First-principles data

With DD-PBE0 on HSE06 geometries, we obtain for the tantalum-carbon pair (Ta_Zr–C_O) in baddeleyite (zirconia) (charge 0, spin 1/2, on the O site with 4 Zr at a mean 2.21 Å, about C1 symmetry, nucleus: Zr with 6 O at 2.04 to 2.29 Å and 1 C at 2.35 Å, 2.35 Å from the atom with the most spin) (remark: hardly checked against measurements for such a metal; this charge is never the stable one; the isotropic part lacks core polarization) a ⁹¹Zr anisotropic hyperfine coupling constant b (A∥ = a + 2b) of -14.5 MHz.

With PBEsol on HSE06 geometries, we obtain for Sr on Hf's site next to interstitial H in HfZrO4 [Pc] (polar orthorhombic phase, Hf and Zr in alternate (001) planes, charge 0, spin 1/2, about C1 symmetry, nucleus: Zr with 7 O at 2.02 to 2.31 Å, 2.1 Å from the atom with the most spin) (remark: this charge is never the stable one; the isotropic part lacks core polarization) a ⁹¹Zr anisotropic hyperfine coupling constant b (A∥ = a + 2b) of 0.67 MHz.

With r²SCAN on HSE06 geometries, we obtain for the zirconium-zirconium pair (Zr_Si–Zr_Si) in quartz (silica) [P3221] (charge -1, spin 1/2, about C1 symmetry, nucleus: Zr with 4 O at 1.93 to 1.97 Å, part of the defect, 3.06 Å from the atom with the most spin) (remark: hardly checked against measurements for such a metal; a lower, rearranged state exists; the orbital term is left out, and may be large; the isotropic part lacks core polarization; in a test radical the isotropic part was over 25% off the all-electron value) a ⁹¹Zr anisotropic hyperfine coupling constant b (A∥ = a + 2b) of -14.6 MHz.

With PBEsol on HSE06 geometries, we obtain for the hydrogen-lanthanum pair (H_i–La_Zr) in zircon-type ZrSiO4 (charge +1, spin 1/2, about C1 symmetry, nucleus: Zr with 8 O at 2.06 to 2.30 Å, 2.22 Å from the atom with the most spin) (remark: this charge is never the stable one; the isotropic part lacks core polarization) a ⁹¹Zr anisotropic hyperfine coupling constant b (A∥ = a + 2b) of 0.34 MHz.

With DD-PBE0 on HSE06 geometries, we obtain for the zirconium-zirconium pair (Zr_Al–Zr_Al) in wurtzite aluminum nitride [P63mc] (charge +1, spin 1/2, about Cs symmetry, nucleus: Zr with 4 N at 2.04 to 2.09 Å, part of the defect and with the most spin, mean of 2 alike) (remark: hardly checked against measurements for such a metal; the orbital term is left out, and may be large; the isotropic part lacks core polarization) a ⁹¹Zr anisotropic hyperfine coupling constant b (A∥ = a + 2b) of -25.6 MHz.

With r²SCAN on HSE06 geometries, we obtain for the zirconium-silicon pair (Zr_La–Si_La) in A-lanthanum oxide (charge +1, spin 1/2, about Cs symmetry, nucleus: Zr with 5 O at 2.04 to 2.45 Å and 1 Si at 3.09 Å, part of the defect and with the most spin) (remark: hardly checked against measurements for such a metal; this charge is never the stable one; the orbital term is left out, and may be large; the isotropic part lacks core polarization; in a test radical the isotropic part was over 25% off the all-electron value) a ⁹¹Zr anisotropic hyperfine coupling constant b (A∥ = a + 2b) of -2.07 MHz.

With r²SCAN on HSE06 geometries, we obtain for Ta on Hf's site next to Zr on Hf's site in HfO2 [Pca21] (charge 0, spin 1/2, about C1 symmetry, nucleus: Zr with 7 O at 2.04 to 2.28 Å, part of the defect, 3.77 Å from the atom with the most spin) (remark: hardly checked against measurements for such a metal; the electron may be partly the host's own; the isotropic part lacks core polarization; in a test radical the isotropic part was over 25% off the all-electron value) a ⁹¹Zr anisotropic hyperfine coupling constant b (A∥ = a + 2b) of 0.97 MHz.

Calculations on substitutional zirconium in diamond (carbon) (charge +1, spin 1/2, about Cs symmetry, nucleus: Zr with 12 C at 1.90 to 2.65 Å, part of the defect, 1.9 Å from the atom with the most spin) with hybrid DFT (HSE06) (remark: the isotropic part lacks core polarization) yield a ⁹¹Zr anisotropic hyperfine coupling constant b (A∥ = a + 2b) of -31.4 MHz.